Relaxed structures from a DFT study of these cases:
- an O vacancy with added H near the interface of amorphous HfO2 on amorphous SiO2
- an O vacancy near the interface of amorphous HfO2 on amorphous SiO2

They can include metastable forms and reference structures, such as a clean host or a free molecule. Learned potentials proposed many of the starting structures, and made any amorphous part.

A periodic cell (HHf40O149Si35, charge +3), relaxed in HSE06:
225
Lattice="11 0 0 0 11 0 0 0 24.3671" pbc="T T T"
O 7.198 3.752 0.138
Si 8.145 2.425 0.199
Hf 3.328 10.733 0.254
O 1.341 3.062 0.435
O 0.98 8.677 0.566
O 7.179 1.285 0.923
Hf 4.37 7.582 0.892
O 9.454 2.834 1.131
O 6.255 8.111 1.146
O 9.17 8.811 1.105
Hf 10.838 10.274 1.196
O 1.599 0.334 1.326
Hf 0.006 4.415 1.257
Hf 7.389 10.121 1.353
O 8.495 6.23 1.717
O 4.014 0.897 1.909
O 9.194 0.205 2.025
O 3.486 9.298 1.959
Hf 2.263 2.152 2.131
O 0.241 6.255 2.338
O 4.186 3.337 2.505
O 3.392 6.72 2.459
Hf 5.709 1.928 2.654
O 1.565 4.086 2.754
Hf 9.495 7.717 2.848
O 6.004 10.722 2.845
O 0.132 9.064 2.902
O 7.434 2.969 3.024
Hf 9.268 1.904 3.138
O 7.829 8.937 3.082
O 0.316 1.831 3.153
O 9.793 4.173 3.241
Hf 7.83 4.985 3.248
Hf 1.665 7.742 3.194
Hf 3.841 10.54 3.535
Hf 3.88 5.048 3.586
O 5.901 5.424 3.672
O 2.559 1.088 4.003
Hf 0.286 5.126 4.311
O 8.118 0.49 4.437
O 8.401 6.628 4.375
O 5.206 1.626 4.531
O 10.873 7.254 4.512
O 2.76 8.869 4.495
O 2.114 6.061 4.572
Hf 6.948 9.758 4.576
Hf 1.049 1.831 5.13
O 4.928 10.047 5.126
O 9.912 2.198 5.282
O 3.856 3.889 5.31
O 1.257 3.816 5.527
O 7.597 4.36 5.472
O 4.364 6.282 5.531
O 6.144 8.008 5.458
O 8.676 9.259 5.743
O 0.269 0.051 5.845
Hf 6.415 6.065 5.792
Hf 4.077 8.348 5.992
Hf 9.243 0.268 6.101
O 10.095 5.267 6.055
Hf 9.655 7.35 6.135
Hf 4.426 2.184 6.287
Hf 2.715 5.178 6.523
Hf 9.033 3.563 6.614
O 2.452 1.657 6.697
O 8.092 1.632 7.079
O 7.961 6.702 7.07
O 0.327 8.047 7.13
O 3.174 7.047 7.436
O 2.768 9.757 7.365
O 5.055 0.526 7.458
Hf 0.773 10.018 7.513
O 5.777 2.986 7.632
H 6.111 8.96 7.739
O 5.171 8.777 7.83
O 10.983 3.071 7.935
O 1.207 5.521 7.942
O 9.697 10.445 7.897
O 3.326 3.78 7.96
O 5.755 5.804 8.069
Hf 6.641 1.276 8.5
O 8.722 4.217 8.52
Hf 1.806 2.297 8.571
Hf 1.661 7.368 8.744
O 0.831 0.542 8.854
Hf 4.022 10.423 8.943
Hf 7.776 6.086 8.979
Hf 10.794 4.655 9.214
Hf 4.993 4.11 9.266
O 9.765 6.503 9.255
Hf 4.859 7.367 9.425
O 3.405 1.324 9.468
O 0.486 8.94 9.508
O 3.241 8.542 9.576
O 6.112 10.498 9.56
O 8.416 1.389 9.715
O 6.908 7.726 9.697
Hf 9.948 0.021 9.849
O 3.761 5.828 9.964
O 5.951 2.353 10.106
O 6.776 4.781 10.239
O 1.317 3.542 10.267
O 1.059 6.271 10.441
Hf 7.948 3.148 10.712
O 9.07 9.349 10.652
O 9.831 3.83 10.934
Hf 10.42 7.729 10.87
O 3.901 3.672 11.032
Hf 7.059 9.374 11.053
O 3.91 10.61 11.235
O 10.753 0.962 11.305
O 5.114 8.346 11.293
Hf 4.107 1.704 11.472
Hf 2.534 5.107 11.546
O 8.93 6.719 11.809
Hf 0.22 2.694 11.987
O 7.354 0.003 12.064
Si 4.189 9.343 12.215
O 2.303 1.904 12.369
O 7.809 2.541 12.518
O 0.385 7.828 12.543
O 5.415 1.586 12.889
Si 6.989 1.234 13.049
O 1.068 4.401 13
O 3.489 5.954 13.02
O 7.277 8.249 12.956
O 2.933 8.76 13.018
Si 8.405 7.072 13.281
O 5.271 9.776 13.368
Si 1.806 1.45 13.901
O 0.308 2.01 13.853
O 1.886 10.876 13.98
O 7.736 5.86 14.09
Si 0.082 7.608 14.113
O 9.477 7.801 14.243
Si 6.187 8.694 14.155
O 9.688 4.207 14.254
Si 4.347 6.068 14.391
O 5.379 7.34 14.378
Si 2.291 9.395 14.39
O 7.447 0.887 14.54
Si 0.273 4.593 14.487
O 5.084 4.636 14.582
O 0.469 6.171 14.689
O 2.825 2.131 14.912
O 0.964 8.672 14.916
Si 8.421 4.794 15.124
O 7.096 9.381 15.283
O 3.386 9.373 15.561
O 7.246 3.826 15.693
Si 7.71 10.854 15.735
O 0.733 3.889 15.848
O 3.524 6.328 15.767
Si 5.632 3.918 15.944
O 4.987 2.458 16.231
O 9.258 10.932 16.207
Si 3.446 2.004 16.406
O 9.117 5.513 16.384
O 0.366 1.416 16.869
O 6.866 0.278 17.024
O 3.162 0.533 16.969
Si 0.945 2.934 17.141
Si 3.397 9.956 17.075
O 5.104 4.811 17.2
Si 4.269 6.209 17.216
O 2.548 2.943 17.367
O 5.42 7.319 17.442
Si 10.065 0.615 17.452
O 4.827 9.8 17.718
Si 8.983 5.684 17.984
O 2.41 9.085 18.005
Si 6.224 10.371 18.174
O 9.229 1.741 18.284
O 7.718 6.56 18.314
O 3.17 6.499 18.361
O 0.212 3.454 18.484
O 7.086 9.049 18.532
O 10.376 10.46 18.548
O 10.286 6.42 18.562
Si 6.521 7.533 18.607
O 8.736 4.261 18.693
Si 9.743 3.071 19.061
Si 2.635 7.873 19.067
O 6.06 0.297 19.459
O 1.258 7.568 19.78
Si 10.737 7.128 19.932
O 5.956 7.156 20.078
Si 9.924 10.09 20.063
O 3.659 8.35 20.244
O 9.891 8.484 20.244
O 8.479 10.701 20.456
Si 7.094 0.5 20.657
O 9.758 2.898 20.684
O 7.319 2.075 20.823
Si 4.766 7.535 21.094
O 0.004 10.77 21.075
O 10.608 6.057 21.162
Si 8.453 2.861 21.636
O 4.054 6.223 21.724
O 7.869 4.315 22.019
O 6.328 10.993 21.976
O 5.42 8.493 22.257
Si 0.524 0.241 22.507
O 1.124 1.757 22.459
O 2.7 4.034 22.748
Si 10.805 6.431 22.725
O 1.146 7.399 22.668
O 5.271 4.133 22.755
Si 3.96 5.086 22.883
O 1.804 10.197 22.925
Si 6.102 9.777 22.957
O 8.681 2.098 23.073
Si 6.756 4.594 23.159
O 9.519 7.248 23.193
Si 2.125 2.654 23.375
O 6.759 6.141 23.525
Si 1.71 8.611 23.512
O 7.512 9.382 23.688
O 10.515 10.966 23.72
O 3.249 1.639 23.942
O 10.98 5.256 23.853
O 3.295 8.601 23.866
O 3.971 5.882 24.298
Hf 7.984 7.417 24.341
O 5.293 10.339 24.263

A periodic cell (HHf40O149Si35, charge +2, net moment 1 μB), relaxed in HSE06:
225
Lattice="11 0 0 0 11 0 0 0 24.3671" pbc="T T T"
O 7.205 3.804 0.128
Hf 8.037 7.456 0.134
Si 8.072 2.426 0.191
Hf 3.373 10.72 0.219
O 1.379 3.23 0.48
O 1.029 8.694 0.833
O 7.042 1.35 0.9
Hf 4.378 7.561 0.869
O 9.4 2.783 1.11
O 6.245 8.112 1.124
Hf 10.868 4.397 1.192
O 1.724 0.329 1.331
O 9.09 8.881 1.289
Hf 7.27 10.163 1.365
Hf 10.842 10.488 1.535
O 4.108 0.911 1.846
O 3.625 9.332 1.842
O 8.604 6.348 1.89
O 8.955 0.213 1.981
Hf 2.443 2.159 1.998
O 0.7 5.865 2.257
O 4.168 3.412 2.509
O 3.445 6.729 2.454
Hf 5.705 1.983 2.695
O 5.93 10.827 2.917
O 7.383 3.063 3
O 0.034 1.134 3.074
Hf 9.182 1.877 3.135
Hf 1.542 7.634 3.093
O 7.5 9.017 3.148
O 0.062 9.087 3.053
O 1.322 3.39 3.203
O 9.795 4.159 3.185
Hf 9.24 8.071 3.18
Hf 7.899 5.026 3.311
Hf 3.801 10.499 3.453
Hf 4.022 5.151 3.661
O 5.978 5.527 3.681
O 2.589 1.069 3.861
Hf 0.368 4.956 4.319
O 10.845 7.036 4.33
O 8.09 0.572 4.386
O 2.758 8.769 4.365
O 8.278 6.66 4.523
O 5.28 1.708 4.594
O 2.163 5.96 4.558
Hf 6.784 9.95 4.706
Hf 1.085 1.876 4.91
O 4.778 10.114 5.141
O 9.954 2.263 5.188
O 3.904 3.912 5.313
O 9.083 9.089 5.263
O 7.611 4.385 5.515
O 4.433 6.316 5.517
O 6.145 8.143 5.557
O 0.308 0.098 5.741
O 1.296 3.798 5.712
Hf 6.517 6.178 5.804
Hf 9.242 0.227 6
O 10.134 5.224 6.016
Hf 4.033 8.36 5.974
Hf 9.752 7.28 6.114
Hf 4.433 2.208 6.308
Hf 2.742 5.152 6.531
O 2.443 1.623 6.59
Hf 9.057 3.531 6.609
O 8.21 1.658 7.05
O 8.051 6.793 7.124
O 0.429 8.005 7.055
O 2.793 9.703 7.312
Hf 0.806 10.02 7.323
O 3.197 7.027 7.431
O 5.012 0.525 7.471
O 5.859 2.943 7.619
H 6.078 9.002 7.656
O 5.158 8.77 7.832
O 9.726 10.321 7.761
O 3.389 3.708 7.925
O 10.971 3.042 7.971
O 1.246 5.499 7.975
O 5.822 5.793 8.063
Hf 6.708 1.176 8.391
Hf 1.811 2.259 8.452
O 8.755 4.207 8.516
O 0.857 0.482 8.712
Hf 1.673 7.381 8.727
Hf 4.02 10.402 8.931
Hf 7.814 6.055 8.992
Hf 5.067 4.056 9.244
Hf 10.827 4.623 9.223
O 9.803 6.468 9.282
Hf 4.879 7.345 9.4
O 3.36 1.287 9.457
O 0.458 8.931 9.479
O 3.241 8.518 9.57
O 6.101 10.457 9.553
O 8.452 1.264 9.655
O 6.915 7.662 9.742
Hf 10.028 10.9 9.73
O 3.813 5.783 9.939
O 5.986 2.257 10.05
O 1.372 3.521 10.241
O 6.828 4.696 10.226
O 1.108 6.282 10.456
Hf 7.99 3.036 10.642
O 9.075 9.305 10.612
O 9.864 3.746 10.911
Hf 10.444 7.712 10.867
O 3.962 3.636 11.005
Hf 7.07 9.359 11.017
O 10.813 0.898 11.174
O 3.912 10.583 11.232
O 5.119 8.325 11.289
Hf 4.157 1.671 11.425
Hf 2.565 5.063 11.491
O 8.983 6.691 11.849
Hf 0.278 2.613 11.91
O 7.363 10.953 12.077
Si 4.201 9.321 12.21
O 2.355 1.874 12.35
O 7.843 2.489 12.471
O 0.394 7.908 12.541
O 5.442 1.564 12.877
Si 7.014 1.205 13.034
O 1.055 4.356 12.953
O 3.493 5.918 12.991
O 7.292 8.233 12.95
O 2.96 8.731 13.038
Si 8.432 7.077 13.3
O 5.274 9.762 13.371
O 0.325 1.943 13.788
Si 1.841 1.436 13.875
O 1.959 10.867 14.009
O 7.753 5.889 14.139
Si 0.099 7.628 14.1
Si 6.197 8.677 14.138
O 9.671 4.194 14.253
O 9.497 7.825 14.26
Si 0.264 4.582 14.424
Si 4.341 6.06 14.361
O 5.379 7.326 14.359
Si 2.331 9.375 14.407
O 7.493 0.874 14.53
O 5.084 4.636 14.582
O 0.468 6.162 14.614
O 2.815 2.17 14.899
O 0.999 8.656 14.935
Si 8.432 4.796 15.144
O 7.097 9.363 15.279
O 3.414 9.352 15.597
O 7.24 3.849 15.725
O 3.503 6.332 15.73
Si 7.686 10.842 15.739
O 0.73 3.893 15.797
Si 5.623 3.944 15.957
O 4.958 2.495 16.262
O 9.205 10.904 16.312
Si 3.416 2.032 16.398
O 9.163 5.482 16.407
O 3.124 0.55 16.933
O 0.309 1.453 16.861
O 6.759 0.286 16.965
Si 0.903 2.967 17.112
Si 3.36 9.977 17.093
O 5.094 4.863 17.196
Si 4.238 6.25 17.185
O 2.504 2.955 17.365
O 5.368 7.385 17.41
Si 10.031 0.662 17.498
O 4.745 9.851 17.835
Si 8.967 5.735 17.988
O 2.345 9.114 18.004
O 7.684 6.625 18.201
Si 6.175 10.423 18.176
O 9.168 1.811 18.273
O 3.13 6.536 18.326
O 0.16 3.509 18.445
O 7.046 9.102 18.519
O 10.243 6.501 18.588
Si 6.488 7.581 18.561
O 10.433 10.6 18.659
O 8.702 4.343 18.752
Si 9.703 3.128 19.061
Si 2.61 7.902 19.06
O 6.064 0.39 19.434
O 1.253 7.587 19.815
O 5.948 7.175 20.034
Si 10.715 7.201 19.954
Si 9.928 10.179 20.147
O 3.659 8.377 20.212
O 9.896 8.569 20.26
O 8.462 10.776 20.446
Si 7.076 0.564 20.653
O 9.737 2.918 20.681
O 7.277 2.14 20.835
Si 4.765 7.56 21.062
O 10.564 6.146 21.189
O 10.916 10.813 21.273
Si 8.434 2.904 21.644
O 4.043 6.247 21.676
O 6.327 10.987 21.948
O 7.897 4.376 22.026
O 5.426 8.501 22.23
O 1.093 1.775 22.592
Si 0.457 0.264 22.71
O 2.709 4.049 22.688
O 5.31 4.204 22.709
Si 3.969 5.111 22.837
Si 10.697 6.501 22.76
O 1.067 7.412 22.854
Si 6.152 9.761 22.935
O 8.627 2.104 23.063
O 1.728 10.194 23.075
Si 6.783 4.669 23.167
O 9.472 7.4 23.207
Si 2.118 2.729 23.409
O 6.813 6.196 23.596
Si 1.641 8.614 23.714
O 7.536 9.386 23.701
O 10.738 5.245 23.814
O 3.261 8.588 23.865
O 10.515 0.036 23.973
O 3.23 1.762 24.072
O 5.33 10.351 24.222
O 3.952 5.874 24.256

A periodic cell (HHf40O149Si35, charge +2, net moment 1 μB), relaxed in HSE06:
225
Lattice="11 0 0 0 11 0 0 0 24.3671" pbc="T T T"
O 7.21 3.817 0.127
Hf 8.051 7.471 0.109
Si 8.07 2.435 0.196
Hf 3.364 10.734 0.249
O 1.389 3.257 0.492
O 0.983 8.788 0.733
O 7.041 1.362 0.921
Hf 4.37 7.595 0.882
O 9.401 2.8 1.108
O 6.245 8.109 1.12
Hf 10.876 4.43 1.193
O 1.713 0.376 1.313
O 9.12 8.881 1.264
Hf 7.281 10.165 1.368
Hf 10.856 10.484 1.491
O 4.118 0.906 1.88
O 8.628 6.34 1.863
O 3.59 9.353 1.888
O 8.97 0.214 1.951
Hf 2.458 2.173 2.006
O 0.703 5.888 2.276
O 4.188 3.424 2.52
O 3.45 6.746 2.473
Hf 5.71 1.977 2.723
O 7.38 3.069 3.014
O 0.109 9.072 3.026
O 5.943 10.791 2.956
O 0.032 1.138 3.092
Hf 9.187 1.873 3.119
Hf 9.293 8.043 3.139
O 7.555 8.992 3.113
O 1.329 3.396 3.206
O 9.797 4.166 3.185
Hf 1.601 7.645 3.195
Hf 7.902 5.032 3.292
Hf 3.842 10.506 3.519
Hf 4.034 5.17 3.661
O 5.983 5.535 3.691
O 2.584 1.05 3.867
Hf 0.361 4.962 4.314
O 8.099 0.569 4.361
O 10.867 7.054 4.358
O 2.822 8.792 4.429
O 8.307 6.644 4.503
O 5.23 1.71 4.613
O 2.166 5.979 4.569
Hf 6.873 9.873 4.71
Hf 1.071 1.872 4.901
O 9.94 2.268 5.194
O 4.854 10.138 5.25
O 3.864 3.929 5.286
O 9.052 9.09 5.26
O 7.603 4.369 5.522
O 6.159 8.098 5.519
O 4.442 6.287 5.576
O 0.294 0.105 5.748
O 1.279 3.803 5.704
Hf 6.525 6.152 5.819
Hf 9.221 0.264 6.005
O 10.127 5.225 6.011
Hf 9.733 7.282 6.11
Hf 4.107 8.331 6.094
Hf 4.385 2.311 6.306
Hf 2.699 5.164 6.545
H 5.033 10.846 6.545
O 2.443 1.638 6.585
Hf 9.063 3.538 6.614
O 8.183 1.671 7.064
O 8.056 6.764 7.125
O 0.39 8.011 7.07
O 5.014 0.457 7.342
O 2.745 9.744 7.334
Hf 0.768 10.019 7.327
O 3.12 7.019 7.433
O 5.81 2.885 7.662
O 9.698 10.358 7.771
O 3.385 3.724 7.904
O 5.04 8.768 7.893
O 10.977 3.024 7.971
O 1.213 5.485 7.984
O 5.828 5.776 8.059
Hf 6.727 1.164 8.447
Hf 1.815 2.229 8.465
O 8.757 4.193 8.528
O 0.862 0.468 8.742
Hf 1.62 7.371 8.751
Hf 7.813 6.052 9.001
Hf 3.965 10.26 8.969
Hf 10.82 4.6 9.234
Hf 5.059 4.062 9.271
O 9.8 6.454 9.295
Hf 4.891 7.357 9.321
O 3.442 1.265 9.378
O 0.401 8.939 9.495
O 3.146 8.461 9.639
O 6.067 10.506 9.574
O 8.438 1.261 9.656
O 6.916 7.634 9.772
Hf 10.029 10.862 9.751
O 3.816 5.766 9.923
O 6.005 2.262 10.075
O 1.38 3.495 10.234
O 6.828 4.69 10.232
O 1.085 6.26 10.474
O 9.046 9.283 10.626
Hf 7.994 3.04 10.661
O 9.871 3.736 10.929
Hf 10.411 7.695 10.891
O 3.954 3.611 11
Hf 7.036 9.358 11.01
O 10.771 0.898 11.188
O 5.097 8.346 11.237
O 3.829 10.557 11.227
Hf 4.161 1.637 11.384
Hf 2.578 5.064 11.477
Hf 0.292 2.601 11.918
O 8.977 6.661 11.877
O 7.378 10.942 12.084
Si 4.165 9.295 12.193
O 2.36 1.853 12.328
O 7.823 2.49 12.484
O 0.374 7.924 12.551
O 5.426 1.529 12.849
O 7.277 8.22 12.945
Si 7.003 1.193 13.029
O 1.055 4.349 12.954
O 3.5 5.899 12.988
O 2.952 8.684 13.046
Si 8.417 7.071 13.317
O 5.257 9.747 13.335
O 0.345 1.918 13.788
Si 1.863 1.416 13.86
O 1.991 10.847 13.991
Si 0.084 7.634 14.108
Si 6.179 8.675 14.125
O 7.745 5.885 14.165
O 9.67 4.189 14.257
O 9.481 7.828 14.273
Si 0.263 4.583 14.42
Si 4.341 6.047 14.362
O 5.367 7.322 14.356
Si 2.333 9.353 14.409
O 7.46 0.881 14.535
O 5.094 4.628 14.588
O 0.459 6.164 14.609
O 2.833 2.157 14.883
O 0.991 8.659 14.944
Si 8.434 4.787 15.156
O 7.069 9.372 15.267
O 3.42 9.331 15.596
O 7.245 3.839 15.739
O 3.502 6.317 15.731
Si 7.667 10.845 15.737
O 0.734 3.891 15.791
Si 5.628 3.936 15.964
O 4.963 2.486 16.264
O 9.191 10.909 16.297
Si 3.42 2.021 16.386
O 9.171 5.471 16.416
O 0.302 1.45 16.849
O 3.127 0.538 16.918
O 6.755 0.285 16.976
Si 0.903 2.96 17.102
Si 3.363 9.967 17.087
O 5.094 4.853 17.202
Si 4.239 6.241 17.186
O 2.504 2.941 17.352
O 5.369 7.377 17.409
Si 10.02 0.663 17.484
O 4.745 9.843 17.836
Si 8.97 5.733 17.995
O 2.345 9.109 17.998
O 7.679 6.611 18.204
Si 6.174 10.415 18.182
O 9.165 1.815 18.266
O 3.134 6.532 18.328
O 0.166 3.5 18.441
O 7.052 9.095 18.511
O 10.239 6.518 18.586
Si 6.489 7.576 18.559
O 10.416 10.598 18.645
O 8.716 4.345 18.769
Si 9.71 3.123 19.062
Si 2.614 7.9 19.057
O 6.058 0.37 19.449
O 1.259 7.585 19.81
O 5.951 7.185 20.037
Si 10.72 7.211 19.952
Si 9.93 10.194 20.143
O 3.661 8.385 20.207
O 9.914 8.585 20.271
O 8.459 10.772 20.457
Si 7.074 0.564 20.661
O 9.744 2.902 20.682
O 7.28 2.141 20.824
Si 4.769 7.577 21.063
O 10.568 6.151 21.183
O 10.927 10.858 21.245
Si 8.437 2.896 21.641
O 4.049 6.269 21.688
O 6.325 0.012 21.969
O 7.909 4.371 22.019
O 5.425 8.524 22.229
O 1.125 1.816 22.582
Si 0.484 0.306 22.678
O 2.726 4.079 22.711
O 5.32 4.223 22.71
Si 10.72 6.526 22.748
O 1.092 7.439 22.807
Si 3.987 5.137 22.85
Si 6.144 9.78 22.946
O 1.766 10.242 23.012
O 8.613 2.099 23.066
Si 6.799 4.677 23.159
O 9.494 7.424 23.194
Si 2.138 2.757 23.427
O 6.842 6.208 23.568
Si 1.644 8.666 23.651
O 7.534 9.401 23.705
O 10.768 5.281 23.814
O 10.542 0.075 23.94
O 3.259 8.622 23.876
O 3.246 1.792 24.107
O 5.327 10.355 24.245
O 3.982 5.904 24.27

A periodic cell (HHf40O149Si35, net moment 1 μB), relaxed in HSE06:
225
Lattice="11 0 0 0 11 0 0 0 24.3671" pbc="T T T"
O 7.035 3.644 0.055
Si 8.006 2.344 0.175
Hf 8.069 7.321 0.17
Hf 3.355 10.751 0.223
O 1.232 3.238 0.561
O 0.872 8.722 0.655
O 7.058 1.224 0.92
Hf 4.351 7.579 0.88
O 9.318 2.754 1.078
Hf 10.601 4.582 1.133
O 6.26 7.995 1.179
O 1.681 0.268 1.285
O 8.735 5.74 1.444
O 9.047 8.681 1.407
Hf 7.275 10.051 1.442
Hf 10.854 10.417 1.433
O 3.539 9.296 1.843
O 4.019 0.894 1.872
O 9.011 0.087 2.046
Hf 2.27 2.1 2.07
O 0.681 5.807 2.257
O 3.45 6.694 2.448
O 4.157 3.376 2.523
Hf 5.662 1.952 2.702
O 0.135 1.331 2.927
O 5.871 10.798 2.928
O 7.378 3.019 2.955
Hf 9.22 1.864 3.108
O 0.22 9.172 3.064
O 9.82 4.08 3.226
Hf 7.932 4.969 3.199
Hf 1.611 7.589 3.187
O 7.48 9.051 3.246
O 1.496 3.404 3.413
Hf 9.364 8.372 3.489
Hf 3.743 10.443 3.491
O 6.001 5.506 3.594
Hf 4.034 5.099 3.662
O 2.541 0.985 3.916
Hf 0.395 4.957 4.314
O 10.95 7.051 4.344
O 8.105 0.609 4.393
O 8.333 6.659 4.36
O 2.796 8.732 4.411
O 5.319 1.716 4.62
O 2.216 5.947 4.569
Hf 6.732 10.047 4.769
Hf 1.115 1.938 4.988
O 9.972 2.268 5.193
O 4.738 10.155 5.187
O 3.908 3.908 5.329
O 7.626 4.386 5.433
O 9.072 9.225 5.376
O 4.509 6.309 5.544
O 6.185 8.185 5.504
O 0.281 0.134 5.745
Hf 6.579 6.221 5.652
O 1.288 3.843 5.814
O 10.148 5.218 5.993
Hf 9.212 0.312 6.061
Hf 9.786 7.269 6.101
Hf 4.139 8.369 6.095
Hf 4.453 2.221 6.335
O 2.45 1.644 6.614
Hf 9.048 3.585 6.577
Hf 2.745 5.16 6.555
H 7.345 10.613 6.636
O 8.231 1.761 7.102
O 8.03 6.719 7.062
O 0.421 8.054 7.076
O 2.754 9.749 7.329
Hf 0.784 10.056 7.321
O 3.134 7.034 7.404
O 4.995 0.554 7.487
O 5.872 2.956 7.629
O 9.729 10.397 7.805
O 3.4 3.719 7.945
O 5.07 8.767 7.888
O 10.985 3.038 8.016
O 1.236 5.515 8.009
O 5.789 5.794 8.136
Hf 6.714 1.152 8.379
Hf 1.827 2.267 8.483
O 8.774 4.229 8.498
O 0.873 0.492 8.748
Hf 1.658 7.414 8.742
Hf 4.026 10.338 8.897
Hf 7.787 6.049 8.95
Hf 10.819 4.643 9.222
Hf 5.076 4.082 9.254
O 9.769 6.476 9.319
Hf 4.904 7.392 9.335
O 3.372 1.294 9.456
O 0.414 8.956 9.518
O 3.177 8.501 9.629
O 6.116 10.487 9.587
O 8.45 1.24 9.681
O 6.94 7.639 9.789
Hf 10.058 10.886 9.767
O 3.793 5.809 9.935
O 5.988 2.25 10.05
O 6.859 4.674 10.229
O 1.386 3.555 10.267
O 1.082 6.302 10.478
Hf 7.995 3.013 10.64
O 9.069 9.31 10.651
O 9.86 3.753 10.921
Hf 10.417 7.707 10.882
O 3.974 3.653 11.019
Hf 7.058 9.372 10.992
O 10.803 0.928 11.213
O 3.885 10.594 11.237
O 5.122 8.355 11.278
Hf 4.166 1.674 11.381
Hf 2.586 5.101 11.451
Hf 0.289 2.651 11.902
O 8.99 6.685 11.913
Si 4.18 9.327 12.191
O 7.358 10.919 12.15
O 2.363 1.884 12.344
O 7.831 2.476 12.479
O 0.36 7.934 12.571
O 5.424 1.561 12.872
Si 6.99 1.202 13.044
O 1.047 4.383 12.97
O 3.493 5.933 13
O 7.267 8.235 12.98
O 2.929 8.732 13.014
Si 8.41 7.093 13.334
O 5.222 9.761 13.391
O 0.335 1.986 13.798
Si 1.838 1.445 13.852
O 1.903 10.871 13.992
Si 0.064 7.64 14.118
Si 6.168 8.695 14.143
O 7.732 5.895 14.169
O 9.658 4.185 14.266
O 9.465 7.844 14.312
Si 0.252 4.589 14.422
Si 4.332 6.067 14.365
O 5.365 7.336 14.404
Si 2.295 9.381 14.372
O 7.421 0.921 14.577
O 5.077 4.64 14.594
O 0.422 6.172 14.639
O 2.818 2.144 14.901
O 0.985 8.657 14.951
Si 8.418 4.789 15.143
O 7.051 9.401 15.298
O 3.387 9.376 15.556
O 7.23 3.841 15.737
O 3.488 6.318 15.741
Si 7.671 10.867 15.75
O 0.723 3.922 15.813
Si 5.614 3.935 15.957
O 4.958 2.481 16.264
O 9.22 10.931 16.253
Si 3.412 2.025 16.395
O 9.147 5.473 16.408
O 0.318 1.47 16.842
O 3.122 0.554 16.964
O 6.85 0.286 17.064
Si 0.907 2.982 17.109
Si 3.369 9.977 17.052
O 5.075 4.838 17.207
Si 4.218 6.224 17.192
O 2.509 2.964 17.358
O 5.345 7.354 17.444
Si 10.026 0.687 17.452
O 4.791 9.834 17.712
Si 8.965 5.744 17.979
O 2.38 9.112 17.985
O 9.164 1.84 18.224
O 7.658 6.588 18.218
Si 6.181 10.384 18.2
O 3.108 6.513 18.332
O 0.176 3.495 18.466
O 10.235 6.564 18.519
Si 6.462 7.536 18.597
O 7.023 9.053 18.571
O 10.414 10.625 18.616
O 8.736 4.364 18.773
Si 2.619 7.902 19.046
Si 9.705 3.124 19.061
O 5.977 0.29 19.497
O 1.244 7.621 19.772
Si 10.703 7.245 19.897
O 5.919 7.111 20.063
Si 9.915 10.22 20.11
O 3.675 8.38 20.189
O 9.894 8.612 20.218
O 8.434 10.783 20.398
Si 7.031 0.516 20.679
O 9.685 2.872 20.672
O 7.215 2.099 20.816
O 10.513 6.179 21.104
Si 4.737 7.539 21.082
O 10.9 10.882 21.215
Si 8.377 2.855 21.635
O 3.947 6.259 21.674
O 7.833 4.321 22.013
O 6.361 10.935 22.011
O 5.42 8.469 22.24
O 1.009 1.844 22.608
O 5.22 4.214 22.643
Si 0.431 0.314 22.67
Si 10.675 6.561 22.672
O 1.024 7.511 22.683
O 2.615 4.086 22.761
Si 3.891 5.124 22.848
O 8.576 2.04 23.038
Si 6.165 9.698 22.992
O 1.727 10.264 22.991
Si 6.701 4.611 23.147
O 9.422 7.413 23.147
Si 1.999 2.78 23.507
O 6.784 6.132 23.584
Si 1.601 8.673 23.603
O 10.796 5.301 23.685
O 3.205 8.609 23.848
O 7.532 9.31 23.765
O 10.465 0.021 23.9
O 3.135 1.782 24.091
O 3.935 5.905 24.25
O 5.304 10.257 24.263
